Computed values

## SrMg₁₁Rh [No. 12]
DFT-r2SCAN results
elastic stiffness constant C11: 69.2 GPa
elastic stiffness constant C12: 27.4 GPa
elastic stiffness constant C13: 24.2 GPa
elastic stiffness constant C22: 66.6 GPa
elastic stiffness constant C23: 37.3 GPa
elastic stiffness constant C33: 62.3 GPa